Computed values

With rev-vdW-DF2, we obtain for an ordered monolayer of the thiol C6HF5S (R-SH → RS* + ½ H2, R = pentafluorophenyl) on bare (110) surface of RuAl (packing density 3.19 molecules/nm², 2 per supercell) (remark: this kind of calculation missed its lab check; r2SCAN+rVV10's magnetism here may be an artefact; such tilts were far too large) an average chain tilt angle with respect to the surface normal of 40.5 °.
Calculations on an ordered monolayer of the amine C6H7N (R-NH2 → RNH2*, R = phenyl) on bare (100) surface of MgO (packing density 3.25 molecules/nm², 2 per supercell) with rev-vdW-DF2 (remark: this kind of calculation missed its lab check; such tilts were far too large) yield an average chain tilt angle with respect to the surface normal of 54.5 °.